First-principles data

Compound, Functional, Valence band offset Ev(film) − Ev(substrate) [eV], Conduction band offset Ec(film) − Ec(substrate) [eV]
cubic Bi4Si3O12(100)/orthorhombic AlInN2(010) [wurtzite (10-10)], r²SCAN+rVV10 with HSE06 band edges, -0.732, 1.59